First-principles data

DFT-PBEsol gives CuZnO2 in P3m1 a reflectance at 589 nm of 9.339 %, a refractive index at 589 nm of 1.193, an extinction coefficient at 589 nm of 0.674, a refractive index at 193 nm of 1.795 and an extinction coefficient at 193 nm of 0.581.
DFT-PBEsol predicts that VAlO3 in P63/mmc has a reflectance at 589 nm of 15.17 %, a refractive index at 589 nm of 2.269, an extinction coefficient at 589 nm of 0.109, a refractive index at 193 nm of 2.599 and an extinction coefficient at 193 nm of 1.226.
rev-vdW-DF2 predicts that NbMo3S2Se6 in P3m1 has a reflectance at 589 nm of 45.03 %, a refractive index at 589 nm of 4.803, an extinction coefficient at 589 nm of 1.131, a refractive index at 193 nm of 1.447 and an extinction coefficient at 193 nm of 2.082.
DFT-HSE06 gives anatase (TiO2) (remark: doubtful: two programs disagree under PBEsol) a reflectance at 589 nm of 15.02 % and an extinction coefficient at 193 nm of 1.113.